{"formula": "ordered Ge0.5Si0.5C", "sg": "P3m1, trigonal", "case": "neutral C vacancy (V_C) (next to 4 Ge), 32-atom cell, from the pure elements", "xc": "MACE-MPA-0 (machine-learned potential)", "formation energy [eV]": 1.34}
{"formula": "TaTiC2", "sg": "P4/mmm", "case": "neutral Ta-on-Ti antisite, 32-atom cell, from the pure elements", "xc": "r²SCAN+rVV10", "remark": "doubtful: it includes the strain energy of another functional's geometry", "formation energy [eV]": 0.71}
{"formula": "ordered Mg0.5Zn0.5O", "sg": "P3m1, trigonal", "case": "neutral Zn vacancy (V_Zn), 36-atom cell, from the pure elements", "xc": "GGA-PBE", "formation energy [eV]": 5.58}
{"formula": "CaCu5-type YNi5", "case": "neutral Ni vacancy (V_Ni) (8-fold site), 36-atom cell, Ni-rich", "xc": "GGA-PBE", "formation energy [eV]": 1.73}